First-principles data

Q: What does LDA give for SnHgCaSe3 (P-6, No. 174) (remark: doubtful: the gap is so narrow that the bands may be inverted)?
A: The harmonic mean of the directional hole effective masses is 0.699 m_e.